First-principles data

La3ScSe4 [Cmmm] / r2SCAN+rVV10 / elastic constant (C44): 18.1 GPa / elastic constant (C55): 82.8 GPa / elastic constant (C66): 13.9 GPa
Pb2O3 [Pnma] / r²SCAN / elastic constant (C44): 44.4 GPa / elastic constant (C55): 50.4 GPa / elastic constant (C66): 59.7 GPa
C4H4BrKN2O3 [P21/c] / r2SCAN+rVV10 / elastic constant (C46): -1.5 GPa
Gd6C3Cl5 [C2/m] / r²SCAN / elastic constant (C44): 31.2 GPa / elastic constant (C55): 16.7 GPa / elastic constant (C66): 41.9 GPa / elastic constant (C15): 0.1 GPa / elastic constant (C25): -5.7 GPa / elastic constant (C35): -8.1 GPa
Ag5Al7 [Amm2] / r²SCAN / elastic constant (C11): 140 GPa / elastic constant (C12): 88.2 GPa / elastic constant (C13): 70.2 GPa / elastic constant (C22): 107 GPa / elastic constant (C23): 90.0 GPa / elastic constant (C33): 156 GPa
In5Ga2Sn [P-1] / r²SCAN / elastic constant (C11): 55.6 GPa / elastic constant (C12): 33.7 GPa / elastic constant (C13): 44.1 GPa / elastic constant (C22): 60.8 GPa / elastic constant (C23): 36.7 GPa / elastic constant (C33): 53.3 GPa
SrGa2O4 [P21/c] / r²SCAN / elastic constant (C46): 6.7 GPa
YMg4 [I4/m] / r²SCAN / elastic constant (C11): 64.5 GPa / elastic constant (C12): 28.2 GPa / elastic constant (C13): 24.8 GPa / elastic constant (C33): 77.7 GPa / elastic constant (C44): 27.5 GPa / elastic constant (C66): 27.6 GPa